{"formula": "high-pressure Ama2 LiBH4", "xc": "r2SCAN+D4", "calculated Eg^dir [eV]": 6.65}
{"formula": "Mg2MnH7", "sg": "Cmcm", "xc": "HSE06", "calculated Eg^dir [eV]": 3.86}
{"formula": "monoclinic LiNiScV2O8", "sg": "Cm", "xc": "r2SCAN+U", "ρ [g/cm³]": 3.74, "decomposition energy ΔEd (compound minus competing phases) [meV per atom]": 24}
{"formula": "CeBC8", "sg": "C2/m", "xc": "PBE", "maximum local moment m_max [μ_B]": 0.65, "saturation magnetic polarisation Js [T]": 0.00, "magnitude of the spin polarization at the Fermi level [%]": 0.0, "ferromagnetic stabilization energy relative to the lowest competing magnetic order [meV per magnetic atom]": -11}